{"formula": "ZrO2:(Al,Cl) in the polar Pca2₁ phase, 6.25% cation-site Al and 3.12% anion-site Cl", "case": "cell and ions relaxed to zero stress, single Zr30Al2O62Cl2 SQS cell, single-domain state, 1 along the long axis, 3 along P measured from the fluorite phase", "xc": "r2SCAN+rVV10", "clamped-ion piezoelectric constant e33 [C m⁻²]": 0.56, "internal-strain contribution to the piezoelectric constant e33 [C m⁻²]": -2.55, "clamped-ion elastic constant C33 [GPa]": 419}
{"formula": "Pca2₁ HfO2 with Al on 3.12% and P on 3.12% of the cation sites", "case": "cell and ions relaxed to zero stress, single Hf30AlPO64 SQS cell, single-domain state, 1 along the long axis, 3 along P measured from the fluorite phase", "xc": "r2SCAN+rVV10", "remark": "a more distorted form of the stress-free polar phase is lower", "clamped-ion piezoelectric constant e33 [C m⁻²]": 0.55, "internal-strain contribution to the piezoelectric constant e33 [C m⁻²]": -1.99, "clamped-ion elastic constant C33 [GPa]": 455}